{"compound": "Mn4NbGa3", "space_group": "I4/mmm", "method": "GGA-PBEsol", "density of states N(E) averaged over approximately EF ± 0.2 eV [states/eV per atom]": 0.669, "spin polarisation near the Fermi level [%]": -69.88, "max. atomic spin moment ms [Bohr magnetons]": 1.537}
{"compound": "TiNb5NiPt", "space_group": "Pmm2", "system": "+1.5% biaxial strain in the (100) plane", "method": "r²SCAN", "density of states N(E) averaged over approximately EF ± 0.2 eV [states/eV per atom]": 0.784, "E_strain [meV atom⁻¹]": 9.204, "average in-plane stress (tensile positive) [GPa]": 5.822}
{"compound": "rutile TaO2", "space_group": "P42/mnm", "method": "DFT-LDA", "density of states N(E) averaged over approximately EF ± 0.2 eV [states/eV per atom]": 0.387}
{"compound": "Ir5Pd", "space_group": "P4/mmm", "method": "GAM", "density of states N(E) averaged over approximately EF ± 0.2 eV [states/eV per atom]": 1.208}
{"compound": "L12 TiPd3", "space_group": "Pm-3m", "system": "+2.4% (111) biaxial strain, out-of-plane dimension fixed", "method": "r²SCAN", "remark": "doubtful: the average over energy may be far from the value at the Fermi level itself, and can even change the other way", "density of states N(E) averaged over approximately EF ± 0.2 eV [states/eV per atom]": 0.589, "mean Fermi speed [10⁵ m/s]": 2.106}
{"compound": "1T-NbTe2", "system": "uniaxial ε_[11-20] = -2.4%, ε⊥ = 0", "method": "r2SCAN+D3(BJ)", "density of states N(E) averaged over approximately EF ± 0.2 eV [states/eV per atom]": 0.612, "mean Fermi speed [10⁵ m/s]": 4.736, "E_strain [meV atom⁻¹]": 5.406, "σ (uniaxial, tension positive) [GPa]": -2.777}
{"compound": "TaMoRu3Co3", "space_group": "P-4m2", "system": "applied [100]–[001] shear of +0.75%", "method": "DFT-LDA", "density of states N(E) averaged over approximately EF ± 0.2 eV [states/eV per atom]": 0.916, "E_strain [meV atom⁻¹]": 0.483, "τ [GPa]": 1.619}
{"compound": "BeHgGe2As4", "space_group": "I-42m", "method": "WC", "density of states N(E) averaged over approximately EF ± 0.2 eV [states/eV per atom]": 0.077}
{"compound": "ordered InAs0.5Sb0.5", "space_group": "P4/nmm", "system": "initial space group P4/nmm", "method": "DFT-LDA", "remark": "doubtful", "density of states N(E) averaged over approximately EF ± 0.2 eV [states/eV per atom]": 0.344}
{"compound": "LuGeSi", "space_group": "Cmcm", "system": "with the lattice vectors of YGeSi", "method": "HISS", "density of states N(E) averaged over approximately EF ± 0.2 eV [states/eV per atom]": 0.312}
{"compound": "V5CuC2", "space_group": "Immm", "system": "with the lattice vectors of V5AuC2", "method": "r2SCAN+SOC", "density of states N(E) averaged over approximately EF ± 0.2 eV [states/eV per atom]": 0.636}
{"compound": "Ti4CoHg3", "space_group": "P4/mmm", "method": "GGA-PBEsol", "remark": "doubtful: it relaxed to a cell whose proportions differ from the given one's by over 8%", "density of states N(E) averaged over approximately EF ± 0.2 eV [states/eV per atom]": 1.374}